Calculated properties

the aqueous cleavage of the B-F bond of [B(OH)3-F]⁻ by water (helped by HF), 3 further explicit waters, etchant at 1 mol/L, dissociative path by DLPNO-CCSD(T)/CBS//B3LYP-D4 plus ωB97M-V/SMD solvation (remark: this method missed its lab check) => ΔG(separated reactants → reactant complex) at 25 °C 9.6 kJ mol⁻¹, Gibbs energy of the first transition state relative to the separated reactants (B-F breaks and H transfer, 25 °C) 43.2 kJ/mol, Gibbs energy of the first intermediate relative to the separated reactants (with the bond broken and nothing in its place, 25 °C) 0.4 kJ/mol, Gibbs free energy of TS2 (2 H transfers) relative to the separated reactants at 25 °C 41.3 kJ mol⁻¹, G(INT2) − G(separated reactants) at 25 °C (bond cleaved, no new bond in its place) -0.9 kJ mol⁻¹, ΔG(TS3, B–O formation) vs. separated reactants at 25 °C 36.3 kJ mol⁻¹
Sn-O bond-breaking step in wet etching of a tin-oxo resist by aqueous NH3 (cluster model Sn(CH3)(OH)2-OSn(OH)2CH3), 3 additional explicit water molecules, 1 M etchant, pathway in which the metal first binds the incoming group by ωB97M-V/C-PCM//B3LYP-D4 (remark: this method missed its lab check; includes the metal's uptake of water; the metal may hold too few waters; forms with a further bridge, which can be much lower, were left out) => ΔG(separated reactants → reactant complex) at 25 °C -5.2 kJ mol⁻¹, first transition-state free energy referenced to the reactants at infinite separation (tin–nitrogen bond formation, 25 °C) 9.0 kJ mol⁻¹, Gibbs free energy of the first intermediate (bond intact, new non-water ligand on the metal) relative to the separated reactants at 25 °C -22.9 kJ mol⁻¹, Gibbs free energy of TS2 (2 H transfers) relative to the separated reactants at 25 °C 7.7 kJ mol⁻¹, Gibbs free energy of the second intermediate (bond intact, new non-water ligand on the metal) relative to the separated reactants at 25 °C -35.4 kJ mol⁻¹, Gibbs free energy change from the isolated reactants to transition state 3 (tin–oxygen bond scission) at 25 °C -10.8 kJ mol⁻¹
water-induced Si–Si bond scission in the Si(SiH3)2(OH)-SiH3 cluster model of silicon in aqueous solution, associative mechanism, in pure water, 3 extra water molecules treated explicitly by LC-ωPBE-D3(BJ)/SMD//B3LYP-D4 (remark: this method missed its lab check) => ΔG(separated reactants → reactant complex) at 25 °C 10.4 kJ mol⁻¹, ΔG‡(TS1) relative to separated reactants (Si–O formation + 2 H transfers, 25 °C) 97.6 kJ mol⁻¹, free energy of the adduct intermediate relative to the isolated reactants at 25 °C 96.7 kJ mol⁻¹, relative Gibbs energy of TS2 at 25 °C (Si-Si bond cleavage and 2 H transfers, separated reactants = 0) 119.3 kJ mol⁻¹, Gibbs free energy of the product complex relative to the separated reactants at 25 °C -65.3 kJ mol⁻¹
the aqueous cleavage of the Si-N bond of SiF3-NHSiH3 (a cluster model of silicon nitride) by H2PO4⁻, 3 further explicit waters, etchant at 1 mol/L, associative path by LC-ωPBE-D3(BJ)/SMD//B3LYP-D4 (remark: this method missed its lab check) => ΔG(separated reactants → reactant complex) at 25 °C 17.6 kJ mol⁻¹, first transition-state free energy referenced to the reactants at infinite separation (silicon–oxygen bond formation, 25 °C) 22.8 kJ mol⁻¹, ΔG(INT1, adduct) at 25 °C relative to separated reactants -23.0 kJ mol⁻¹, Gibbs free energy of TS2 (2 H transfers) relative to the separated reactants at 25 °C 8.3 kJ mol⁻¹, Gibbs free energy of the second intermediate (adduct) relative to the separated reactants at 25 °C -20.2 kJ mol⁻¹, Gibbs free energy of TS3 (Si–O bond formation with H transfer) relative to the separated reactants at 25 °C 2.2 kJ mol⁻¹
the aqueous cleavage of the Si-H bond of SiHF2-H by F⁻, 3 further explicit waters, etchant at 1 mol/L, associative path by DLPNO-CCSD(T)/CBS//B3LYP-D4 plus ωB97M-V/SMD solvation (remark: this method missed its lab check) => ΔG(separated reactants → reactant complex) at 25 °C 28.4 kJ mol⁻¹, free energy of the adduct intermediate relative to the isolated reactants at 25 °C -14.8 kJ mol⁻¹, Gibbs energy of the second transition state relative to the separated reactants (Si-O forms, Si-H breaks and 3 H transfers, 25 °C) 92.0 kJ/mol, Gibbs free energy of the product complex relative to the separated reactants at 25 °C -110.2 kJ mol⁻¹
aqueous cleavage of the Si-N bond of Si(NH2)3-NH2 (a cluster model of silicon nitride) by water (helped by acetic acid), 3 additional explicit water molecules, 1 M etchant, associative mechanism by LC-ωPBE-D3(BJ)/SMD//B3LYP-D4 (remark: this method missed its lab check) => ΔG(separated reactants → reactant complex) at 25 °C -6.6 kJ mol⁻¹, first transition-state free energy referenced to the reactants at infinite separation (silicon–oxygen bond formation, 25 °C) 17.7 kJ mol⁻¹, ΔG(INT1, adduct) at 25 °C relative to separated reactants -13.9 kJ mol⁻¹, Gibbs free energy of the second intermediate (adduct) relative to the separated reactants at 25 °C -18.7 kJ mol⁻¹, free energy of adduct intermediate IM3 with respect to the isolated reactants at 25 °C -26.4 kJ mol⁻¹, free energy of the third activated complex (H transfer) relative to the sum of the individual reactant free energies at 25 °C -13.5 kJ mol⁻¹
aqueous cleavage of the Al-O bond of Al(OH)2(H2O)-OSi(OH)3 (a cluster model of a silicate of Al) by oxalic acid, 3 additional explicit water molecules, 1 M etchant, pathway in which the metal first binds the incoming group by r2SCAN-D4/SMD//B3LYP-D4 (remark: this method missed its lab check; includes the metal's uptake of water; the metal may hold too few waters; forms with a further bridge, which can be much lower, were left out) => ΔG(separated reactants → reactant complex) at 25 °C -23.7 kJ mol⁻¹, first transition-state free energy referenced to the reactants at infinite separation (aluminum–oxygen bond formation, 25 °C) -4.1 kJ mol⁻¹, Gibbs free energy of the first intermediate (bond intact, new non-water ligand on the metal) relative to the separated reactants at 25 °C -53.5 kJ mol⁻¹, G(TS2) − ΣG(isolated reactants) for the Al–O bond-forming step at 25 °C -27.9 kJ mol⁻¹, Gibbs free energy of the second intermediate (bond intact, new non-water ligand on the metal) relative to the separated reactants at 25 °C -96.5 kJ mol⁻¹, free energy of the third activated complex (H transfer) relative to the sum of the individual reactant free energies at 25 °C -60.9 kJ mol⁻¹
Ge–H bond-breaking reaction between HF and the Ge(GeH3)3–H cluster model of Ge in water, direct reaction in 1 M etchant without forming an adduct, 3 extra explicit solvent waters by PBE0-D3(BJ)/SMD//B3LYP-D4 (remark: this method missed its lab check) => ΔG(separated reactants → reactant complex) at 25 °C 23.2 kJ mol⁻¹, ΔGTS relative to the free reactants at 25 °C (Ge–F formed, Ge–H broken, H transferred) 144.3 kJ mol⁻¹, Gibbs free energy of the product complex relative to the separated reactants at 25 °C 32.1 kJ mol⁻¹
the aqueous oxidation of the Si-Ge bond of Si(GeH3)(OH)2-GeH3 (a cluster model of SiGe) by H2O2 with F⁻, 3 further explicit waters, etchant at 1 mol/L, its parts already together, multistep oxidation by LC-ωPBE-D3(BJ)/SMD//B3LYP-D4 (remark: this method missed its lab check) => ΔG(separated reactants → reactant complex) at 25 °C 8.0 kJ mol⁻¹, first transition-state free energy referenced to the reactants at infinite separation (silicon–fluorine bond formation, 25 °C) 35.9 kJ mol⁻¹, ΔG(INT1, adduct) at 25 °C relative to separated reactants 24.2 kJ mol⁻¹, relative Gibbs energy ΔG of INT2 (bond cleaved, incoming group bound to the central atom, 25 °C, separated reactants as zero) 21.3 kJ mol⁻¹, Gibbs energy of the third transition state relative to the separated reactants (Ge-O forms, O-O breaks and 2 H transfers, 25 °C) 91.1 kJ/mol, Gibbs free energy of the product complex relative to the separated reactants at 25 °C -448.1 kJ mol⁻¹
aqueous cleavage of the Zn-O bond of Zn(OH)(H2O)2-OIn(OH)2(H2O) (a cluster model of an oxide of In, Ga, Zn or Sn, such as IGZO or ITO) by water, hydrolytic cleavage in neat water with 3 additional explicit waters by r2SCAN-D4/SMD//B3LYP-D4 (remark: this method missed its lab check; includes the metal's uptake of water; the metal may hold too few waters; forms with a further bridge, which can be much lower, were left out) => ΔG(separated reactants → reactant complex) at 25 °C -15.9 kJ mol⁻¹, activation free energy ΔG‡ for breaking the Zn-O bond at 25 °C (referenced to infinitely separated reactants) 20.6 kJ mol⁻¹, Gibbs free energy of the product complex relative to the separated reactants at 25 °C 0.5 kJ mol⁻¹
the aqueous cleavage of the Ge-H bond of Ge(GeH3)2(OH)-H (a cluster model of germanium) by OH⁻, 3 further explicit waters, etchant at 1 mol/L, associative path by ωB97M-V/SMD//B3LYP-D4 (remark: this method missed its lab check) => ΔG(separated reactants → reactant complex) at 25 °C 15.3 kJ mol⁻¹, Gibbs free energy of the first transition state (Ge-O bond formation and H transfer) relative to the separated reactants at 25 °C 37.5 kJ mol⁻¹, ΔG(INT1, adduct) at 25 °C relative to separated reactants 28.1 kJ mol⁻¹, relative Gibbs energy ΔG of INT2 (bond cleaved, incoming group bound to the central atom, 25 °C, separated reactants as zero) 90.1 kJ mol⁻¹, free energy of the third activated complex (H transfer) relative to the sum of the individual reactant free energies at 25 °C 91.5 kJ mol⁻¹, Gibbs free energy of the product complex relative to the separated reactants at 25 °C -9.4 kJ mol⁻¹
rupture of the Si–N linkage of Si(NHSiH3)2F–NHSiH3 (a molecular model of silicon nitride) by HF and H3O⁺ acting together in water, explicit solvation by 3 extra waters, 1 molar etchant in preassociated form, associative channel by PBE0-D3(BJ)/SMD//B3LYP-D4 (remark: this method missed its lab check) => ΔG(separated reactants → reactant complex) at 25 °C 19.0 kJ mol⁻¹, first transition-state free energy referenced to the reactants at infinite separation (silicon–fluorine bond formation, 25 °C) 36.0 kJ mol⁻¹, ΔG(INT1, adduct) at 25 °C relative to separated reactants -5.8 kJ mol⁻¹, Gibbs free energy of the second intermediate (adduct) relative to the separated reactants at 25 °C -7.0 kJ mol⁻¹, Gibbs free energy of the second transition state (H transfer) relative to the separated reactants at 25 °C -6.8 kJ mol⁻¹, free energy of adduct intermediate IM3 with respect to the isolated reactants at 25 °C -16.8 kJ mol⁻¹
Si–Si scission by OH⁻(aq) at Si(OH)F-Si in a Si(100) cluster model (edge site, H-terminated Si10 cage), 3 additional explicit water molecules, 1 M etchant, associative mechanism by LC-ωPBE-D3(BJ)/SMD//B3LYP-D4 (remark: this method missed its lab check) => ΔG(separated reactants → reactant complex) at 25 °C -26.3 kJ mol⁻¹, Gibbs free energy of the first transition state (Si-O bond formation and H transfer) relative to the separated reactants at 25 °C 35.3 kJ mol⁻¹, ΔG(INT1, adduct) at 25 °C relative to separated reactants -22.8 kJ mol⁻¹, ΔG_TS2 (Si-Si breaking, T = 25 °C, relative to the free reactants) -4.9 kJ mol⁻¹, relative Gibbs energy ΔG of INT2 (bond cleaved, incoming group bound to the central atom, 25 °C, separated reactants as zero) -18.1 kJ mol⁻¹, free energy of the third activated complex (H transfer) relative to the sum of the individual reactant free energies at 25 °C -9.3 kJ mol⁻¹
NH3-promoted aqueous-phase hydrolysis of the Ta-O linkage in the TaO(OH)2-OTaO(OH)2 cluster representing Ta2O5, 3 more waters included explicitly, 1 mol dm⁻³ etchant, proceeds by hydrolysis by ωB97M-V/C-PCM//B3LYP-D4 (remark: this method missed its lab check; includes the metal's uptake of water; the metal may hold too few waters; forms with a further bridge, which can be much lower, were left out) => ΔG(separated reactants → reactant complex) at 25 °C -131.9 kJ mol⁻¹, Gibbs free energy of the product complex relative to the separated reactants at 25 °C -29.7 kJ mol⁻¹
oxidation of Si(SiH3)(SnH3)(OH)-SiH3 (a cluster analogue of SiGeSn) at its Si-Si linkage by H2O2 in aqueous media, 3 extra explicit waters, c(etchant) = 1 mol/L, oxidation in one step by ωB97M-V/C-PCM//B3LYP-D4 (remark: this method missed its lab check) => ΔG(separated reactants → reactant complex) at 25 °C 30.4 kJ mol⁻¹, Gibbs free energy of the product complex relative to the separated reactants at 25 °C -497.2 kJ mol⁻¹
oxidative reaction between the HO2⁻ ion and the Si–H bond of Si(GeH3)(SiH3)(OH)–H (model cluster for SiGe) in aqueous medium, 1 M etchant, +3 explicit H2O, multi-step oxidation by ωB97M-V/SMD//B3LYP-D4 (remark: this method missed its lab check) => ΔG(separated reactants → reactant complex) at 25 °C -12.3 kJ mol⁻¹, first transition-state free energy referenced to the reactants at infinite separation (silicon–oxygen bond formation, 25 °C) 16.1 kJ mol⁻¹, free energy of the adduct intermediate relative to the isolated reactants at 25 °C -5.7 kJ mol⁻¹, second transition-state free energy at 25 °C for oxygen–hydrogen bond formation with hydrogen transfer and cleavage of the Si–H and O–O bonds, referenced to infinitely separated reactants 51.5 kJ mol⁻¹, Gibbs free energy of the product complex relative to the separated reactants at 25 °C -448.3 kJ mol⁻¹